{"compound": "AgAu2PS4", "space_group": "No. 23", "method": "r2SCAN+rVV10 and r2SCAN", "mean electronic permittivity": 6.84}
{"compound": "tetragonal NH6PO4", "method": "DFT (r2SCAN)", "mean electronic permittivity": 2.32}
{"compound": "Ca2CdAs2", "space_group": "No. 36", "method": "DFT (r2SCAN)", "mean electronic permittivity": 9.20, "mean static permittivity": 16.9, "mean polar phonon [meV]": 27, "mean phonon [meV]": 18}
{"compound": "AgZnInSe3", "space_group": "No. 8", "method": "r2SCAN+rVV10 and r2SCAN", "mean electronic permittivity": 7.80}
{"compound": "Au3SnP7", "space_group": "No. 11", "method": "DFT (r2SCAN)", "mean electronic permittivity": 19.32}
{"compound": "SnGe3Te4", "space_group": "Pmn21", "method": "r2SCAN+rVV10 and r2SCAN", "mean electronic permittivity": 41.49}
{"compound": "NiGeS", "space_group": "No. 29", "method": "DFT (r2SCAN)", "mean electronic permittivity": 25.41}
{"compound": "AsP5", "space_group": "No. 8", "method": "r2SCAN+rVV10 and r2SCAN", "mean electronic permittivity": 11.85}
{"compound": "Y3TaO7", "space_group": "No. 63", "method": "DFT (r2SCAN)", "mean electronic permittivity": 4.24}
{"compound": "InGa2Sb3", "space_group": "Cc", "method": "r2SCAN+rVV10 and r2SCAN", "mean electronic permittivity": 15.69}
{"compound": "KSc(SO4)2", "space_group": "No. 164", "method": "DFT (r2SCAN)", "mean electronic permittivity": 2.54}
{"compound": "Ag2CdSnSeS3", "space_group": "Cm", "method": "r2SCAN+rVV10 and r2SCAN", "mean electronic permittivity": 7.41}
{"compound": "ordered Cd0.5Zn0.5O", "space_group": "No. 33", "method": "DFT (r2SCAN)", "mean electronic permittivity": 5.83}
{"compound": "Hg3BeTe4", "space_group": "No. 215", "method": "r2SCAN+rVV10 and r2SCAN", "mean electronic permittivity": 11.56}
{"compound": "CuIn3P2Te2", "space_group": "P-4m2", "method": "r2SCAN+rVV10 and r2SCAN", "mean electronic permittivity": 11.34}
{"compound": "hexagonal GaTe", "experimental value": "GaTe (C2/m): electronic permittivity 6.2, static permittivity 10.6 (in the basal plane)", "method": "DFT (r2SCAN)", "mean electronic permittivity": 8.40, "mean static permittivity": 10.1, "mean polar phonon [meV]": 25, "mean phonon [meV]": 17}
{"compound": "Rb4AuICl2", "space_group": "No. 10", "method": "DFT (r2SCAN)", "mean electronic permittivity": 2.70, "mean static permittivity": 5.1, "mean polar phonon [meV]": 16, "mean phonon [meV]": 9}
{"compound": "half-Heusler ScPdBi", "space_group": "No. 216", "method": "DFT (r2SCAN)", "mean electronic permittivity": 22.10}
{"compound": "Ba2ZnTeO6", "space_group": "No. 166", "method": "DFT (r2SCAN)", "mean electronic permittivity": 3.95}
{"compound": "K4I2O9", "space_group": "P63/mmc", "method": "DFT (r2SCAN)", "mean electronic permittivity": 2.59}
{"compound": "Sb2AsS2", "space_group": "No. 12", "method": "DFT (r2SCAN)", "mean electronic permittivity": 14.70, "mean static permittivity": 81.9, "mean polar phonon [meV]": 16, "mean phonon [meV]": 20}
{"compound": "M'-YTaO4", "space_group": "No. 13", "method": "DFT (r2SCAN)", "mean electronic permittivity": 4.30, "mean static permittivity": 15.6, "mean polar phonon [meV]": 74, "mean phonon [meV]": 46}
{"compound": "BaPdS2", "space_group": "Cmcm", "method": "r2SCAN+rVV10 and r2SCAN", "mean electronic permittivity": 7.04}
{"compound": "ordered W0.25Mo0.75Se2", "space_group": "No. 187", "method": "DFT (r2SCAN)", "mean electronic permittivity": 12.60, "mean static permittivity": 12.8, "mean polar phonon [meV]": 36, "mean phonon [meV]": 25}